First-principles data

r2SCAN gives CaZrO3 (calcium zirconate) (space group Pnma) a distance to the next valence band of 0.00 eV. r2SCAN gives GeIrTe (space group P21) a distance to the next valence band of 0.00 eV.